Calculations on LaInPO (R-3m) with r2SCAN shifted to the HSE06 gap yield a real part of the refractive index at 589 nm with the electric field perpendicular to c of 3.11 and a refractive index at 589 nm for light polarized along c of 3.46.

With r2SCAN+rVV10 shifted to the HSE06 gap, we obtain for TcMgCl6 (C2/m) a refractive index along the b axis at 589 nm of 2.06, a RI at 589 nm (vibration direction 54° from a) of 2.15 and a RI at 589 nm (35° from the c axis) of 2.24.

Calculations on K3NaVBr6 (R-3m) with r2SCAN+U+rVV10 shifted to the HSE06 gap yield a real part of the refractive index at 589 nm with the electric field perpendicular to c of 1.72 and a refractive index at 589 nm for light polarized along c of 1.71.

Calculations on TcPm6O12 (R-3) with r2SCAN shifted to the HSE06 gap yield a real part of the refractive index at 589 nm with the electric field perpendicular to c of 2.29 and a refractive index at 589 nm for light polarized along c of 2.23.

Calculations on RuAsSe (P21) with r2SCAN shifted to the HSE06 gap yield a refractive index along the b axis at 589 nm of 4.89, a RI at 589 nm (50° from the c axis) of 4.73 and a RI at 589 nm (vibration direction 27° from a) of 4.97.

With r2SCAN+rVV10 shifted to the HSE06 gap, we obtain for Cd3Ag2Cl8 (C2/m) a refractive index at 589 nm nearly normal to the bc plane of 1.89, a refractive index along the b axis at 589 nm of 1.93 and a RI at 589 nm (7° from the c axis) of 1.93.

With r2SCAN shifted to the HSE06 gap, we obtain for Np2CdMgO8 (Cmmm) a refractive index along the a axis at 589 nm of 2.25, a refractive index along the b axis at 589 nm of 1.99 and a refractive index at 589 nm for light polarized along c of 2.35.

Calculations on GaPb3Cl7 (C2/m) with r2SCAN+rVV10 shifted to the HSE06 gap yield a RI at 589 nm (10° from the c axis) of 2.13, a refractive index at 589 nm nearly normal to the bc plane of 2.18 and a refractive index along the b axis at 589 nm of 2.22.

Calculations on AlS (C2/m) with r2SCAN+rVV10 shifted to the HSE06 gap yield a RI at 589 nm (vibration direction 26° from a) of 2.43, a refractive index along the b axis at 589 nm of 2.60 and a RI at 589 nm (43° from the c axis) of 2.75.

With r2SCAN+rVV10 shifted to the HSE06 gap, we obtain for PaTl3Te4 (Cmmm) a refractive index along the a axis at 589 nm of 3.40, a refractive index along the b axis at 589 nm of 3.97 and a refractive index at 589 nm for light polarized along c of 3.83.

Calculations on Sc2BiNa3Se6 (C2/m) with r2SCAN shifted to the HSE06 gap yield a refractive index at 589 nm normal to the ab plane of 2.63, a refractive index along the b axis at 589 nm of 2.96 and a refractive index along the a axis at 589 nm of 2.96.

Calculations on RbTlCl3 (R-3) with r2SCAN+rVV10 shifted to the HSE06 gap yield a real part of the refractive index at 589 nm with the electric field perpendicular to c of 2.13 and a refractive index at 589 nm for light polarized along c of 2.00.

With r2SCAN shifted to the HSE06 gap, we obtain for SnTiO4 (Cm) a RI at 589 nm (26° from the c axis) of 2.14, a refractive index along the b axis at 589 nm of 2.18 and a RI at 589 nm (vibration direction 48° from a) of 2.31.

Calculations on LuRaSi4N7 (P63mc) with r2SCAN shifted to the HSE06 gap yield a real part of the refractive index at 589 nm with the electric field perpendicular to c of 2.20 and a refractive index at 589 nm for light polarized along c of 2.21.

Calculations on IrLiNa2Br6 (R3) with r2SCAN+rVV10 shifted to the HSE06 gap yield a real part of the refractive index at 589 nm with the electric field perpendicular to c of 1.98 and a refractive index at 589 nm for light polarized along c of 1.95.

Calculations on BeRb2SiSe4 (Fddd) with r2SCAN+rVV10 shifted to the HSE06 gap yield a refractive index along the a axis at 589 nm of 2.21, a refractive index along the b axis at 589 nm of 2.09 and a refractive index at 589 nm for light polarized along c of 2.08.

Calculations on C16H12Cl4N2 (P21/c) with r2SCAN+rVV10 shifted to the HSE06 gap yield a refractive index along the b axis at 589 nm of 1.81, a refractive index n for 589 nm light polarised almost normal to the a–b plane of 1.96 and a RI at 589 nm (vibration direction 3° from a) of 2.39.

With r2SCAN shifted to the HSE06 gap, we obtain for Cm2Ti2O5S2 (I4/mmm) a real part of the refractive index at 589 nm with the electric field perpendicular to c of 2.61 and a refractive index at 589 nm for light polarized along c of 2.62.

Calculations on C14H14O2 (P-1) with r2SCAN+rVV10 shifted to the HSE06 gap yield a refractive index for 589 nm light polarised at an angle of 29° to the b-axis of 1.59, a RI at 589 nm (vibration direction 52° from a) of 1.79 and a RI at 589 nm (15° from the c axis) of 1.95.

With r2SCAN shifted to the HSE06 gap, we obtain for GaScCu2O4 (P-3m1) a real part of the refractive index at 589 nm with the electric field perpendicular to c of 2.30 and a refractive index at 589 nm for light polarized along c of 2.08.

With r2SCAN shifted to the HSE06 gap, we obtain for InBa2O3Cl (P4/nmm) a real part of the refractive index at 589 nm with the electric field perpendicular to c of 1.95 and a refractive index at 589 nm for light polarized along c of 1.96.

With r2SCAN shifted to the HSE06 gap, we obtain for WNbCa2N5 (Cmc21) a refractive index along the a axis at 589 nm of 2.98, a refractive index along the b axis at 589 nm of 2.88 and a refractive index at 589 nm for light polarized along c of 2.58.

Calculations on C8H12ClN3O3S (P21) with r2SCAN+rVV10 shifted to the HSE06 gap yield a RI at 589 nm (51° from the c axis) of 1.64, a refractive index along the b axis at 589 nm of 1.81 and a RI at 589 nm (vibration direction 36° from a) of 1.90.

Calculations on C13H12N2O (P-1) with r2SCAN+rVV10 shifted to the HSE06 gap yield a refractive index for 589 nm light polarised at an angle of 38° to the b-axis of 1.60, a RI at 589 nm (vibration direction 13° from a) of 1.92 and a RI at 589 nm (39° from the c axis) of 2.12.